Bi2 Fe1 Hf1 O6 (space group P21/c), (010) surface, 9.0-Å-thick slab / r2SCAN meta-GGA / ionization energy 4.28 eV
Cu2 Si2 Sr1 (space group I4/mmm), (100) surface, 6.2-Å-thick slab / r2SCAN meta-GGA / mean distance to the nearest neighbour 2.526 Å / distance between the film's outermost nuclei 4.363 Å / shortest distance between two atoms 2.346 Å
Hf1 Mg1 N2 (space group R-3m), Si-on-N substitution (Si_{N}), 1 of 14 replaced / GAM (remark: doubtful) / net spin moment of the cell 0.482 μB / largest spin moment on one atom 0.093 μB
As1 Ir1 Te1 (space group P213), O-on-As substitution (O_{As}), 1 of 8 replaced / DFT (PBEsol) (remark: doubtful: the moment doesn't fit the electron count, so bands are partly filled on this k-mesh) / net spin moment of the cell 0.555 μB / largest spin moment on one atom 0.093 μB